First-principles data

r2SCAN predicts that the La3SiN(0 0 1) surface (space group Pnma, #62) (remark: perhaps lowered by a distortion) has a specific surface energy of 0.74 J m-2.

r2SCAN gives the (10-11) surface of Na2O2 (space group P-62m) a specific surface energy of 0.72 J m-2.

r2SCAN predicts that BaB2S4 (space group Cc, #9) has an elastic shear modulus of 17 GPa and a modulus of elasticity of 44 GPa.

HSE06 predicts that Heusler LuCu2In has a calculated E_g of 0.00 eV.